Crystal	Symmetry	Case	Theory	Remark	Result
D0a MoNi₃	-	-	HSE	-	density of states within about 0.2 eV of the Fermi energy 0.481 states/eV per atom
GaSn₂Sb	I-42d	(110) surface plane, thickness t = 9.0 Å	r²SCAN	doubtful	density of states within about 0.2 eV of the Fermi energy 0.138 states/eV per atom
Ti₂CrCN₂	Immm	-	optB88-vdW	-	density of states within about 0.2 eV of the Fermi energy 0.347 states/eV per atom; spin polarization near EF 0.64 %; maximum atom-resolved spin moment 2.073 Bohr magnetons
TaMo₂CN₂	P-6m2	(11-20) surface plane, thickness t = 8.7 Å	HISS	-	density of states within about 0.2 eV of the Fermi energy 0.294 states/eV per atom
Zr₄TaN₄	I4/m	(001) surface plane, thickness t = 6.9 Å	HSE	-	density of states within about 0.2 eV of the Fermi energy 0.388 states/eV per atom
Rh₄Ni₃Ge	I4/mmm	-	GGA-PBEsol	-	density of states within about 0.2 eV of the Fermi energy 1.367 states/eV per atom; spin polarization near EF -4.78 %; Voigt–Reuss–Hill shear modulus 88.78 GPa; modulus of elasticity (Hill average) 237.5 GPa; elastic tensor component C11 342.5 GPa; elastic tensor component C12 156.8 GPa
V₆Ga₂C	I4/mmm	(101) surface plane, thickness t = 17.6 Å	DFT-LDA	-	density of states within about 0.2 eV of the Fermi energy 0.852 states/eV per atom
Ca2Cu4SiGe	P-3m1	(10-10) surface, 10.6 Å film	GGA-PBEsol	doubtful	density of states within about 0.2 eV of the Fermi energy 0.450 states/eV per atom
Y2PdAuAl4	Amm2	(010) surface, 6.5 Å film	r²SCAN	-	density of states within about 0.2 eV of the Fermi energy 0.655 states/eV per atom
Hf2RuAu6	C2/m	-	HSE	-	density of states within about 0.2 eV of the Fermi energy 0.282 states/eV per atom
TiPd	-	film, in (100) orientation,, ~11 Å thick, outermost Pd replaced by Au	GGA-PBEsol	-	density of states within about 0.2 eV of the Fermi energy 1.393 states/eV per atom
Mg₄GaSn₅	P4/mmm	(101) surface plane, thickness t = 9.9 Å	WC	doubtful	density of states within about 0.2 eV of the Fermi energy 0.449 states/eV per atom
Pt₆Ga₈Si	R-3	(0001) surface plane, thickness t = 10.5 Å	r²SCAN	-	density of states within about 0.2 eV of the Fermi energy 0.285 states/eV per atom
CaSc₂Pd₂	P4/mbm	-	HISS	doubtful	density of states within about 0.2 eV of the Fermi energy 0.472 states/eV per atom
ScZrSi	P4/nmm	(100) surface plane, thickness t = 8.0 Å	r²SCAN+rVV10	-	density of states within about 0.2 eV of the Fermi energy 0.944 states/eV per atom
In₂AlTe₄	I-42m	-	HSE	-	density of states within about 0.2 eV of the Fermi energy 0.285 states/eV per atom
Fe₅NiAl₆	Cmmm	(010) surface plane, thickness t = 12.1 Å	GGA-PBEsol	-	density of states within about 0.2 eV of the Fermi energy 0.940 states/eV per atom; spin polarization near EF -22.04 %; maximum atom-resolved spin moment 1.926 Bohr magnetons
TiVSnS₆	R3	nanosheet, 2L	rev-vdW-DF2	-	density of states within about 0.2 eV of the Fermi energy 0.306 states/eV per atom
Mg₃La₂Pd₂	C2/m	-	rev-vdW-DF2	-	density of states within about 0.2 eV of the Fermi energy 0.616 states/eV per atom
TaB₂ (tantalum diboride)	I4₁/amd	(100) surface plane, thickness t = 6.4 Å	r²SCAN	-	density of states within about 0.2 eV of the Fermi energy 0.172 states/eV per atom
Mo₄ReS₈Se₂	Cm	nanosheet, 1 monolayer	HSE03	doubtful: the average over energy may be far from the value at the Fermi level itself, and can even change the other way	density of states within about 0.2 eV of the Fermi energy 0.287 states/eV per atom
TaAu₅	P4/mmm	-	DFT-LDA	-	density of states within about 0.2 eV of the Fermi energy 0.487 states/eV per atom
Ti₃Sb	I4/mcm	(101) surface plane, thickness t = 9.3 Å	HISS	-	density of states within about 0.2 eV of the Fermi energy 0.521 states/eV per atom
TiTa₆Nb₂	P-3m1	(0001) surface plane, thickness t = 17.0 Å	HSEsol	-	density of states within about 0.2 eV of the Fermi energy 1.159 states/eV per atom
MoCo₃Si₅	P3m1	(11-20) surface plane, thickness t = 7.5 Å	GGA-PBEsol	-	density of states within about 0.2 eV of the Fermi energy 0.515 states/eV per atom
Ti₂V₄W₃	P-3m1	(0001) surface plane, thickness t = 8.0 Å	r²SCAN+D3(BJ)	-	density of states within about 0.2 eV of the Fermi energy 1.218 states/eV per atom
FeZn₂	I4/mmm	(110) surface plane, thickness t = 3.6 Å	r²SCAN	-	density of states within about 0.2 eV of the Fermi energy 0.420 states/eV per atom; maximum atom-resolved spin moment 2.878 Bohr magnetons
Ni₃Bi₂Te₂	C2/m	(001) surface plane, thickness t = 11.5 Å	GGA-PBEsol	-	density of states within about 0.2 eV of the Fermi energy 0.621 states/eV per atom
ZrNiGa	P-62m	(10-10) surface plane, thickness t = 5.9 Å	r²SCAN	-	density of states within about 0.2 eV of the Fermi energy 0.961 states/eV per atom
Ag₅SnSe₆	C2/m	(010) surface plane, thickness t = 17.3 Å	DFT-LDA	-	density of states within about 0.2 eV of the Fermi energy 0.504 states/eV per atom
Pd₂Ni	I4/mmm	(100) surface plane, thickness t = 6.8 Å	optB88-vdW	-	density of states within about 0.2 eV of the Fermi energy 1.709 states/eV per atom; spin polarization near EF -73.62 %; maximum atom-resolved spin moment 0.956 Bohr magnetons
YPt₅Al₂	I4/mmm	(100) surface plane, thickness t = 6.1 Å	optB88-vdW	doubtful	density of states within about 0.2 eV of the Fermi energy 0.343 states/eV per atom